DFT results

* Sr2HfSnO6 in I4/m: B3LYP calculated Eg^dir 5.924 eV
* ordered Mg₀.₅Cd₀.₅S₀.₅Se₀.₅ in Pmm2, no. 25: HSE06@PBE calculated Eg^dir 2.562 eV
* ScTaO4 in I-4m2: PBE0 calculated Eg^dir 5.259 eV
* WO₃ in P-42₁m, no. 113: GLLB-SC calculated Eg^dir 2.788 eV [experimental value: WO3 (P21/c): smallest direct gap 3.5 eV (direct optical gap, photoelectrochemical)]
* MoSn₂ in P6₂22, no. 180: r2SCAN meta-GGA calculated Eg^dir 0.489 eV
* TiGe in F-43m, no. 216, at the lattice parameters of SnGe: DFT (PBE) calculated Eg^dir 0.415 eV
* ordered CsO₃I₀.₅Br₀.₅ in Cm, no. 8, under biaxial strain of -2% in the (001) plane: revPBE+D3(BJ) calculated Eg^dir 2.543 eV
* Al8C4S3O in R3m, +1.5% biaxial strain in the (0001) plane, other dimensions held: PW91 calculated Eg^dir 0.387 eV